DFT results

PBEsol on r²SCAN geometries predicts that Ni migration by the vacancy mechanism in NbSi2 [P6222] (on Nb's site, paired with a vacancy of Nb) (remark: the same calculation in r2SCAN missed its lab check; an upper bound) has an activation energy of diffusion at a fixed vacancy concentration of 4.45 eV.